Calculated properties

Q: What does LAK on r²SCAN geometries give for Zn2SnO4 (P4122) with Al on 3.12% of the Zn sites (7.7×10²⁰ cm⁻³) (periodic array of neutral dopants, site beside 6 O, at the undoped r2SCAN lattice, no spin-orbit coupling) (remark: not checked against measurements)?
A: The number of free electrons per dopant is 1.

Task: estimate the r²SCAN on HSE06 geometries result for the Vac<sub>O</sub>-Ge<sub>La</sub> complex in A-La<sub>2</sub>O<sub>3</sub> (charge 0, spin 1/2, on the O site with 4 La at a mean 2.39 Å, about Cs symmetry, nucleus: La with 7 O at 2.34 to 2.94 Å, 3.89 Å from the atom with the most spin, mean of 2 alike) (remark: this charge is never the stable one).
Answer: net spin on the atom (in its Voronoi cell) 0.015 electrons

Q: What does DD-RSH-CAM give for Ru on Mo's site in 3R-MoS2 (R3m) (remark: less sure for a partly filled d or f shell; a lower state may be missing)?
A: The transition level below conduction band (0/-1) is 0.30 eV.

Task: estimate the DFT-r2SCAN result for an In atom (bonded to 6 O; 3.55 Å from the defect) at an O vacancy (charge +2; the missing O was bonded to 2 In and 1 Ga; nearest metals Ga at 1.8 Å, In at 2.0 Å, In at 2.5 Å, In at 3.4 Å and Zn at 3.5 Å) in amorphous multicomponent oxide with In, Ga and Zn cations in a mole ratio of 3:1:1 (remark: such values missed their lab check, which had only other elements; a learned potential made the glass; includes a lasting rearrangement of the glass).
Answer: quadrupole coupling C_Q of ¹¹⁵In 74 MHz and field-gradient asymmetry η 0.26

Task: estimate the LC-ωPBE-D3(BJ)/SMD//B3LYP-D4 result for HF<sub>2</sub>⁻-mediated Ti–O bond scission in the TiO<sub>2</sub> model cluster Ti(OH)<sub>3</sub>-OTi(OH)<sub>3</sub> in water (1 further explicit water, etchant at 1 mol/L, a path on which the metal first binds the new group) (remark: this method missed its lab check; includes the metal's uptake of water; the metal may hold too few waters; with so few waters the separated reactants lie too high, so the etchant seems too reactive; forms with a further bridge, which can be much lower, were left out).
Answer: Gibbs energy of the reactant complex relative to the separated reactants (25 °C) 5.1 kJ/mol, Gibbs energy of the first transition state relative to the separated reactants (Ti-F forms, 25 °C) 22.5 kJ/mol, Gibbs energy of the first intermediate relative to the separated reactants (with the bond whole and a new group other than water on the metal, 25 °C) -17.7 kJ/mol, Gibbs energy of the second transition state relative to the separated reactants (Ti-F forms, 25 °C) -9.8 kJ/mol, Gibbs energy of the second intermediate relative to the separated reactants (with the bond whole and a new group other than water on the metal, 25 °C) -50.0 kJ/mol and Gibbs energy of the third transition state relative to the separated reactants (Ti-O breaks, 25 °C) -6.6 kJ/mol

Q: What does HSE06 on r²SCAN+rVV10 geometries give for the nonpolar orthorhombic Pbcn polymorph of HfO<sub>2</sub> at an La cation fraction of 6.25% and a compensating O-vacancy site fraction of 1.56% (clamped to the polar phase's (111) plane at +2% biaxial strain, in its own lowest orientation, one quasi-random Hf30La2O63 cell) (remark: not checked against measurements)?
A: The energy relative to the polar Pca21 film is 10.8 meV per formula unit.

Task: estimate the r²SCAN+rVV10 with HSE06 band edges result for S<sub>Sb</sub> in gallium aluminum antimonide GaAlSb<sub>2</sub> (P-4m2) (an ordered alloy) (remark: this method missed its lab check).
Answer: highest stable charge 1 e and lowest stable charge 0.00 e

Q: What does r²SCAN with half a core hole give for an O atom (neighbours In at 2.08 Å (which has 5 O), In at 2.11 Å (6 O), In at 2.12 Å (6 O)) in amorphous In-Ga mixed oxide with a molar In-to-Ga ratio of 3:1 (defect-free, quenched sample 5, 1 eV broadening, energy scale calibrated to ZnO's measured peak) (remark: not checked against measurements; a learned potential made the glass)?
A: The peak cross-section of the O K-edge absorption (1st of 3 peaks) is 1.22 Mb, the peak cross-section of the O K-edge absorption (2nd of 3 peaks) is 0.72 Mb and the peak cross-section of the O K-edge absorption (3rd of 3 peaks) is 0.99 Mb.